Calculated properties

[r2SCAN meta-GGA] Y2Pd2In [#127]: dNN(Pd–Pd) = 2.78 Å, shortest Y–Pd bond length = 2.84 Å, shortest Pd–In bond length = 3.04 Å
[r2SCAN meta-GGA] V14CrIr [#65]: shortest V–Cr bond length = 2.55 Å, dNN(V–V) = 2.55 Å, shortest V–Ir bond length = 2.58 Å